Computed values

We ran scalar-relativistic PBE0 on a single gas-phase pair of neutral Ta and Os atoms (lowest electronic state found, head-on collision, by centre-of-mass energy) (remark: not checked against measurements) and found that its minimum approach distance at an energy of 300 eV is 0.979 Å, its minimum approach distance at an energy of 1000 eV is 0.758 Å and its minimum approach distance at an energy of 3000 eV is 0.578 Å.